DFT results

| Crystal | Space group | System | Method | Remark | E_surf [J/m2] |
|---|---|---|---|---|---|
| orthorhombic Pb3Se2Te (001) surface | Immm | 6.6 Å slab | LDA | doubtful: it includes the strain energy of another functional's geometry | 0.7 |
| monoclinic GaIn3Sb4 (010) surface | Cm | 11.6 Å slab | PET-OMat-S (machine-learned potential) | - | 0.4 |
| monoclinic Ga2InSb3 (010) surface | Cm | 13.5 Å slab | r²SCAN | - | 0.5 |
| MoP | P-6m2 | (11-20) surface, 8.0 Å film | rev-vdW-DF2 | doubtful: it includes the strain energy of another functional's geometry | 2.8 |
| tetragonal CrS2 (110) surface | I-42d | 7.2 Å slab | GGA-PBE | - | 0.0 |
| monoclinic ZnCdMg2O4 (010) surface | Cm | 6.7 Å slab | r²SCAN | doubtful: it includes the strain energy of another functional's geometry | 1.2 |
| C49 TiSi2 (001) surface | Cmcm | 3.6 Å slab | LDA | - | 2.1 |
| ZrPtSi2 | Pmc21 | (010) surface, 6.9 Å film | r²SCAN | doubtful: it includes the strain energy of another functional's geometry | 2.4 |